Crystal	Functional	Valence band offset ΔE_v (positive if lower in CdTe) [eV]	Conduction band offset ΔE_c (positive if lower in CdTe) [eV]
F-43m AgI(110) on F-43m CdTe(110)	r²SCAN+rVV10 with HSE06 band edges	-0.337	0.647